Calculated properties

Crystal; Space group; System; Functional; Remark; Result
MnZn₄; Im3̄m; -; MVS; not the ground state; magnetic moment 0.0 μ_B/atom
Ba₅In; P4/mmm; biaxial ε_∥ = -2.4%, (100) plane; r²SCAN; -; "density of states within about 0.2 eV of the Fermi energy 1.437 states/eV per atom; strain energy per atom 5.247 meV atom⁻¹; mean biaxial stress (tension positive) -0.612 GPa"
CCdN₂; R3̄m; -; r²SCAN; -; "mean phonon thermal conductivity κ_ph at a temperature of 300 K 7.360 W/m-K; c-axis κ_lat at room temperature 9.232 W/m-K; directionally averaged lattice thermal conductivity at room temperature without isotope scattering 7.428 W/m-K"
Au₂PtZn₃; P4/mmm; at the lattice parameters of NiAu₂Zn₃; LDA; -; density of states within about 0.2 eV of the Fermi energy 0.311 states/eV per atom
Sb₃Sn; R3̄m; -; SevenNet-l3i5 (machine-learned potential); -; ΔE_f 0.0 eV atom⁻¹
AlGa₂O₆Pd₃; C2/m; -; MS-B86bl; -; computed band gap E_g 0.0 eV
N₆Ta₄TiV; P6̄; -; GGA-PBEsol; -; "density of states within about 0.4 eV of the Fermi energy 0.172 states/eV per atom; Voigt–Reuss–Hill shear modulus 186.4 GPa; Young's modulus E in the Hill approximation 465.3 GPa; C11 535.7 GPa; C12 223.6 GPa; C13 143.6 GPa"
LuSbI6; C2; +2% biaxial strain in the (001) plane, other dimensions held; r2SCAN+D3(BJ); -; lowest ω_opt(Γ) (< 0 if imaginary) 32.13 cm^-1
WNi3Ga2; P4/mmm; -; TPSS; -; volume per atom 12 Å3/atom
ZrSi2C3; Imm2; +3% uniaxial strain along [010]; HSE; -; "distance from carbon to the furthest atom in its first coordination sphere 2.149 Å; average transverse strain -1.124 %"
KLuO2; P63/mmc; +6.75% shear strain between [1-100] and [11-20]; HSE; -; "computed minimum direct band gap 5.207 eV; strain energy per atom 17.27 meV atom⁻¹; τ 5.314 GPa"
As₃Ga₃InP; Pmm2; -; HISS; -; computed band gap E_g 1.8 eV